Calculated properties

rutile TiO₂ (space group No. 136), substitutional fluorine on the oxygen site (FO), charge 0, spin 1/2, about Cs symmetry, nucleus: Ti with 6 O at 1.91 to 2.03 Å, 3.54 Å from the atom with the most spin by r2SCAN on HSE06 geometries (remark: not checked against measurements) -> CQ(⁴⁷Ti) -15.1 MHz